Computed values

r2SCAN meta-GGA run on La3Mg7Ge4 (C2/m, #12) finished: mean Bader charge (La) = 1.23 e, mean Bader charge (Mg) = 1.04 e, mean Bader charge (Ge) = -2.74 e